At the LAK on r2SCAN geometries level, an O atom (bonded to 1 In and 3 Zn; 3.26 Å from the defect) at interstitial H (charge +1; as a hydroxyl; nearest metals Zn at 2.4 Å, Zn at 2.5 Å, Zn at 2.5 Å, Zn at 2.6 Å and Zn at 2.6 Å) in indium zinc oxide (amorphous, 1 In per 5 Zn) (remark: such values missed their lab check; a learned potential made the glass; includes a lasting rearrangement of the glass) shows a ¹⁷O C_Q of -2.77 MHz.